DFT results

We ran HSE on a near-interface O vacancy complexed with 2 H atoms at Al2O3/GaN(0001) (amorphous Al2O3 on GaN(0001) (Ga face), interface no. 1, 0.8 Å from the interface into the Al2O3) (remark: one site in one model; the passivant doesn't stay bonded at the defect; this method missed its lab check) and found that its isotropic Ga-69 hyperfine coupling of the atom with the most spin (charge state +3) is 1194.2 MHz.